Simulation summary

We ran r2SCAN+rVV10 on Cd5Zr2Se4Cl10 (P2) and found that its smallest principal value of the conduction-band effective mass tensor is 0.18 mₑ, its electron density-of-states effective mass is 0.39 mₑ, its CB to CB+1 separation ΔE at the CBM k-point is 0.60 eV, its closest approach in energy of the next band to the lowest conduction band in the vicinity of the CBM is 0.51 eV, its energy separation between the CBM and the opposite-spin conduction band edge is 0.00 eV and its effective hole mass mh* along the direction of smallest mass is 0.33 mₑ.
When MgAl3Te4I (P3m1) is calculated with r2SCAN+rVV10, the smallest principal value of the conduction-band effective mass tensor is 0.29 mₑ, the maximum directional electron effective mass is 3.18 mₑ, the electron density-of-states effective mass is 1.98 mₑ, the CB to CB+1 separation ΔE at the CBM k-point is 0.11 eV, the closest approach in energy of the next band to the lowest conduction band in the vicinity of the CBM is 0.04 eV and the energy separation between the CBM and the opposite-spin conduction band edge is 0.00 eV.
We ran r2SCAN meta-GGA on aluminum rhodium oxide (AlRhO₃) (P6₃/mmc) and found that its smallest principal value of the conduction-band effective mass tensor is 1.34 mₑ, its maximum directional electron effective mass is 1.37 mₑ, its electron density-of-states effective mass is 4.13 mₑ, its CB to CB+1 separation ΔE at the CBM k-point is 0.40 eV, its closest approach in energy of the next band to the lowest conduction band in the vicinity of the CBM is 0.16 eV and its energy separation between the CBM and the opposite-spin conduction band edge is 0.00 eV.
When indium niobium oxide (InNbO₃) (R-3) is calculated with r2SCAN meta-GGA, the smallest principal value of the conduction-band effective mass tensor is 1.97 mₑ, the maximum directional electron effective mass is 2.09 mₑ, the electron density-of-states effective mass is 7.97 mₑ, the CB to CB+1 separation ΔE at the CBM k-point is 0.35 eV, the closest approach in energy of the next band to the lowest conduction band in the vicinity of the CBM is 0.05 eV and the effective hole mass mh* along the direction of smallest mass is 0.43 mₑ.
When potassium sodium copper phosphide (K₂NaCu₃P₂) (R-3m) is calculated with r2SCAN meta-GGA, the smallest principal value of the conduction-band effective mass tensor is 0.40 mₑ, the maximum directional electron effective mass is 0.63 mₑ, the electron density-of-states effective mass is 1.15 mₑ, the CB to CB+1 separation ΔE at the CBM k-point is 1.74 eV, the closest approach in energy of the next band to the lowest conduction band in the vicinity of the CBM is 1.61 eV and the effective hole mass mh* along the direction of smallest mass is 1.10 mₑ.
We ran a calculation of effective masses (r2SCAN on HSE06+D3's structure, without spin-orbit coupling) on LaIn2I5 (Amm2) and found that its smallest principal value of the conduction-band effective mass tensor is 2.14 mₑ, its electron density-of-states effective mass is 3.52 mₑ, its CB to CB+1 separation ΔE at the CBM k-point is 0.24 eV, its closest approach in energy of the next band to the lowest conduction band in the vicinity of the CBM is 0.07 eV, its energy separation between the CBM and the opposite-spin conduction band edge is 0.00 eV and its average hole effective mass is 0.47 mₑ.
When lithium barium phosphide (Li₂BaP₂) (I4/mmm) is calculated with r2SCAN+rVV10, the smallest principal value of the conduction-band effective mass tensor is 0.29 mₑ, the maximum directional electron effective mass is 19.82 mₑ, the electron density-of-states effective mass is 1.01 mₑ, the CB to CB+1 separation ΔE at the CBM k-point is 2.30 eV, the closest approach in energy of the next band to the lowest conduction band in the vicinity of the CBM is 0.61 eV and the energy separation between the CBM and the opposite-spin conduction band edge is 0.00 eV.
We ran a calculation of effective masses (r2SCAN on HSE06+D3's structure, without spin-orbit coupling) on Zr2Se3S3 (Pm) and found that its smallest principal value of the conduction-band effective mass tensor is 0.18 mₑ, its maximum directional electron effective mass is 2.42 mₑ, its electron density-of-states effective mass is 0.77 mₑ, its CB to CB+1 separation ΔE at the CBM k-point is 0.59 eV, its closest approach in energy of the next band to the lowest conduction band in the vicinity of the CBM is 0.44 eV and its energy separation between the CBM and the opposite-spin conduction band edge is 0.00 eV.
When Cu2MgTe2 (P-3m1) is calculated with DFT (PBE), the smallest principal value of the conduction-band effective mass tensor is 0.18 mₑ, the maximum directional electron effective mass is 0.21 mₑ, the electron density-of-states effective mass is 0.68 mₑ, the CB to CB+1 separation ΔE at the CBM k-point is 2.16 eV, the closest approach in energy of the next band to the lowest conduction band in the vicinity of the CBM is 1.86 eV and the effective hole mass mh* along the direction of smallest mass is 0.92 mₑ.
We ran r2SCAN+rVV10 on GePdS₃ (Pmma) and found that its smallest principal value of the conduction-band effective mass tensor is 0.30 mₑ, its maximum directional electron effective mass is 1.08 mₑ, its electron density-of-states effective mass is 0.76 mₑ, its CB to CB+1 separation ΔE at the CBM k-point is 0.76 eV, its closest approach in energy of the next band to the lowest conduction band in the vicinity of the CBM is 0.60 eV and its energy separation between the CBM and the opposite-spin conduction band edge is 0.00 eV.
We ran r2SCAN meta-GGA on Li4MgP2 (Pmm2) and found that its smallest principal value of the conduction-band effective mass tensor is 0.38 mₑ, its maximum directional electron effective mass is 0.53 mₑ, its electron density-of-states effective mass is 0.51 mₑ, its CB to CB+1 separation ΔE at the CBM k-point is 0.04 eV, its closest approach in energy of the next band to the lowest conduction band in the vicinity of the CBM is 0.04 eV and its energy separation between the CBM and the opposite-spin conduction band edge is 0.00 eV.
We ran r2SCAN meta-GGA on hexagonal La₂O₂S and found that its smallest principal value of the conduction-band effective mass tensor is 1.14 mₑ, its maximum directional electron effective mass is 1.16 mₑ, its electron density-of-states effective mass is 1.75 mₑ, its CB to CB+1 separation ΔE at the CBM k-point is 1.45 eV, its closest approach in energy of the next band to the lowest conduction band in the vicinity of the CBM is 1.18 eV and its effective hole mass mh* along the direction of smallest mass is 1.50 mₑ.
We ran r2SCAN meta-GGA on AsCs₂O₃Tl (R3m) and found that its smallest principal value of the conduction-band effective mass tensor is 0.52 mₑ, its maximum directional electron effective mass is 0.70 mₑ, its electron density-of-states effective mass is 0.91 mₑ, its CB to CB+1 separation ΔE at the CBM k-point is 0.00 eV, its closest approach in energy of the next band to the lowest conduction band in the vicinity of the CBM is 0.00 eV and its effective hole mass mh* along the direction of smallest mass is 0.49 mₑ.
When MgNH (P4/nmm) is calculated with r2SCAN meta-GGA, the smallest principal value of the conduction-band effective mass tensor is 0.28 mₑ, the maximum directional electron effective mass is 0.42 mₑ, the electron density-of-states effective mass is 0.31 mₑ, the CB to CB+1 separation ΔE at the CBM k-point is 1.71 eV, the closest approach in energy of the next band to the lowest conduction band in the vicinity of the CBM is 1.65 eV and the effective hole mass mh* along the direction of smallest mass is 1.35 mₑ.
We ran r2SCAN meta-GGA on potassium copper tin telluride (KCuSn₄Te₅) (I-4) and found that its smallest principal value of the conduction-band effective mass tensor is 0.13 mₑ, its maximum directional electron effective mass is 0.65 mₑ, its electron density-of-states effective mass is 1.67 mₑ, its CB to CB+1 separation ΔE at the CBM k-point is 0.20 eV, its closest approach in energy of the next band to the lowest conduction band in the vicinity of the CBM is 0.03 eV and its effective hole mass mh* along the direction of smallest mass is 0.15 mₑ.
When ordered BSe₀.₅S₀.₅ (R3m) is calculated with r2SCAN meta-GGA, the smallest principal value of the conduction-band effective mass tensor is 0.35 mₑ, the maximum directional electron effective mass is 1.27 mₑ, the electron density-of-states effective mass is 3.04 mₑ, the CB to CB+1 separation ΔE at the CBM k-point is 0.96 eV, the closest approach in energy of the next band to the lowest conduction band in the vicinity of the CBM is 0.46 eV and the effective hole mass mh* along the direction of smallest mass is 0.30 mₑ.